First-principles data

Al3As2Sb in C222, orthorhombic; HSE06@PBE; calculated electronic band gap: 1.5 eV